Co1 Cr1 V4 (P4/mmm, no. 123) by DFT (r2SCAN) → rigidity modulus 69.6 GPa, E 183 GPa, negative ratio of transverse to axial strain 0.32, theoretical density 6.94 g/cc, modulus of hydrostatic compression 167 GPa, universal elastic anisotropy (AU) 0.29